- intermetallic Co<sub>2</sub>Pt<sub>4</sub>AuCu in P4mm, #99: EAM (force field) elastic constant C44 69.26 GPa, Poisson's ratio (Hill average) 0.388